Simulation summary

PBEsol+DMFT predicts that Zr substituting for Ti (next to 5 C and 1 N) in TiHfCN (P4mm) (1 in 12) has a largest paramagnetic-state d-shell local moment at long times of 0.140 μB and a maximum short-time (τ = 0) d-shell moment of 1.496 μB. PBEsol+DMFT predicts that As substituting for S (next to 1 Mg and 3 Y) in Mg2Y3CrS8 (R-3m) (1 in 16) has a largest paramagnetic-state d-shell local moment at long times of 3.230 μB and a maximum short-time (τ = 0) d-shell moment of 3.421 μB.